- Co_Ir at the Σ5 (310)[001] STGB of CsCl-type IrAl, solute at the Ir site with the most free volume, 1 atom per 0.85 nm²: r²SCAN (remark: not checked against measurements) E_seg relative to a substitutional site in bulk IrAl (negative if bound) 0.80 eV